{"compound": "gaseous [CaI2]2", "method": "PBE0-D3(BJ)", "shortest Ca-I bond length (center to ligand) [Å]": 2.825, "upper end of the range of central Ca to ligand I distances [Å]": 3.153, "IAO partial charge of the central Ca atom [e]": 1.61, "net Bader charge on the Ca center [e]": 1.53, "through-space distance between the two central atoms [Å]": 3.504}